Calculated properties

Within r²SCAN with independent particles and G0W0's gap, at long wavelengths, MnGa₂Se₄ in I4̄ (gap: G0W0, wavelength: 589, thickness: 500) is found to have an index of refraction n(λ → ∞) at the independent-particle level of 2.45 and an IPA birefringence Δn(0) in the static limit of 0.010.
Within r²SCAN with independent particles and HSE06's gap, at long wavelengths, BaHI in P4/nmm (gap: HSE06, wavelength: 589, thickness: 500) is found to have an index of refraction n(λ → ∞) at the independent-particle level of 2.03 and an IPA birefringence Δn(0) in the static limit of 0.006.
FeAlO(PO4) in P21/c (gap: HSE06, wavelength: 589, thickness: 500) was studied in r²SCAN+U with independent particles and HSE06's gap, at long wavelengths, where its index of refraction n(λ → ∞) at the independent-particle level equals 1.61 and its IPA birefringence Δn(0) in the static limit equals 0.024.
Ca₃PbSe₄ in Pmmm (gap: HSE06, wavelength: 589, thickness: 500) was studied in r²SCAN with independent particles and HSE06's gap, at long wavelengths, where its index of refraction n(λ → ∞) at the independent-particle level equals 2.61 and its IPA birefringence Δn(0) in the static limit equals 0.232.
Within r²SCAN with independent particles and HSE06's gap, at long wavelengths, CuIn₅Te₈ in C2 (gap: HSE06, wavelength: 589, thickness: 500) is found to have an index of refraction n(λ → ∞) at the independent-particle level of 3.07 and an IPA birefringence Δn(0) in the static limit of 0.076.
Within r²SCAN+U with independent particles and HSE06's gap, at long wavelengths, Mg3NiO4 in Pm-3m (gap: HSE06, wavelength: 589, thickness: 500) is found to have an index of refraction n(λ → ∞) at the independent-particle level of 1.82 and an IPA birefringence Δn(0) in the static limit of 0.000.
Within r²SCAN with independent particles and HSE06's gap, at long wavelengths, CdBeS₂ in Pna2₁ (gap: HSE06, wavelength: 589, thickness: 500) is found to have an index of refraction n(λ → ∞) at the independent-particle level of 2.29 and an IPA birefringence Δn(0) in the static limit of 0.049.
Within r²SCAN with independent particles and HSE06's gap, at long wavelengths, K₂CaH₄ in I4/mmm (gap: HSE06, wavelength: 589, thickness: 500) is found to have an index of refraction n(λ → ∞) at the independent-particle level of 1.62 and an IPA birefringence Δn(0) in the static limit of 0.012.
Within r²SCAN with independent particles and HSE06's gap, at long wavelengths, Gd₂HgS₄ in Fd3̄m (gap: HSE06, wavelength: 589, thickness: 500) is found to have an index of refraction n(λ → ∞) at the independent-particle level of 2.55 and an IPA birefringence Δn(0) in the static limit of 0.003.
Ca₂PN₃ in Cmce (gap: HSE06, wavelength: 589, thickness: 500) was studied in r²SCAN with independent particles and HSE06's gap, at long wavelengths, where its index of refraction n(λ → ∞) at the independent-particle level equals 2.13 and its IPA birefringence Δn(0) in the static limit equals 0.072.
spinel Ni₂GeO₄ (gap: HSE06, wavelength: 589, thickness: 500) was studied in r²SCAN with independent particles and HSE06's gap, at long wavelengths, where its index of refraction n(λ → ∞) at the independent-particle level equals 2.04 and its IPA birefringence Δn(0) in the static limit equals 0.013.
When In2O3 (Ia-3) is measured, the refractive index is 2.1. Within r²SCAN with independent particles and HSE06's gap, at long wavelengths, bixbyite In₂O₃ (gap: HSE06, wavelength: 589, thickness: 500) is found to have an index of refraction n(λ → ∞) at the independent-particle level of 1.99 and an IPA birefringence Δn(0) in the static limit of 0.000.
Sr₆N₃Cl₂F in P3̄m1 (gap: HSE06, wavelength: 589, thickness: 500) was studied in r²SCAN with independent particles and HSE06's gap, at long wavelengths, where its index of refraction n(λ → ∞) at the independent-particle level equals 2.05 and its IPA birefringence Δn(0) in the static limit equals 0.008.
ScIn(BO₃)₂ in R3̄ (gap: HSE06, wavelength: 589, thickness: 500) was studied in r²SCAN with independent particles and HSE06's gap, at long wavelengths, where its index of refraction n(λ → ∞) at the independent-particle level equals 1.82 and its IPA birefringence Δn(0) in the static limit equals 0.070.
Within r²SCAN with independent particles and HSE06's gap, at long wavelengths, K₂TiO₃ in Cmcm (gap: HSE06, wavelength: 589, thickness: 500) is found to have an index of refraction n(λ → ∞) at the independent-particle level of 1.78 and an IPA birefringence Δn(0) in the static limit of 0.067.